Simulation summary

We ran PBEsol on orthorhombic Ru3ScZr2 [Immm, orthorhombic] and found that its average DOS within approximately ±0.2 eV of the Fermi level is 0.684 states/eV per atom.

We ran r2SCAN on trigonal PdSeSnTe3 [P3m1, trigonal] (+1.5% biaxial strain in the (0001) plane) and found that its average DOS within approximately ±0.2 eV of the Fermi level is 0.395 states/eV per atom, its ΔE vs. the undeformed cell is 3.260 meV/atom and its average in-plane stress (tensile positive) is 1.253 GPa.

We ran LDA on monoclinic pentacopper silicide [C2/m, monoclinic] and found that its average DOS within approximately ±0.2 eV of the Fermi level is 0.292 states/eV per atom.

When monoclinic Au3In4 [C2/m, monoclinic] is calculated with LDA, the average DOS within approximately ±0.2 eV of the Fermi level is 0.358 states/eV per atom.

We ran revTPSS on Mo2IrCo5 [Amm2] and found that its average DOS within approximately ±0.2 eV of the Fermi level is 0.695 states/eV per atom, its spin polarisation near the Fermi level is 7.62 % and its maximum site-projected spin moment is 0.857 μ_B.

When tetragonal zirconium tritelluride [P4/nmm, tetragonal] is calculated with MS2 (remark: doubtful), the average DOS within approximately ±0.2 eV of the Fermi level is 0.661 states/eV per atom.

When AgCu2SbSe4 [I-42m] is calculated with r2SCAN+D4, the average DOS within approximately ±0.2 eV of the Fermi level is 0.088 states/eV per atom.

We ran LAK on tetragonal AsNbPb [P4/nmm, tetragonal] and found that its average DOS within approximately ±0.2 eV of the Fermi level is 0.492 states/eV per atom.